{"formula": "SrNi2Ga2", "sg": "No. 139", "case": "(100) surface, 12.4 Å slab", "xc": "DFT-HSE06", "density of states within about 0.2 eV of the Fermi level [states/eV per atom]": 0.467}
{"formula": "K3Ta2FeO9", "sg": "No. 164", "case": "Fe(Ta)^× defect, 30-atom simulation cell, with respect to the elemental phases", "xc": "TM", "remark": "doubtful: it includes the strain energy of another functional's geometry", "formation energy [eV]": 8.06}
{"formula": "Mg9LaSc2", "sg": "No. 12", "case": "Ti(Sc) defect, substituted fraction x = 1/6", "xc": "DFT-PBEsol", "density of states within about 0.4 eV of the Fermi level [states/eV per atom]": 0.876, "spin polarisation near the Fermi level [%]": 3.68, "net spin moment of the cell [μB]": 3.313, "largest spin moment on one atom [μB]": 1.693}
{"formula": "MgMnP", "sg": "P4/nmm", "case": "(100) surface, 5.6 Å film", "xc": "DFT-r2SCAN", "density of states within about 0.2 eV of the Fermi level [states/eV per atom]": 0.376, "spin polarisation near the Fermi level [%]": -15.24, "largest spin moment on one atom [μB]": 3.737}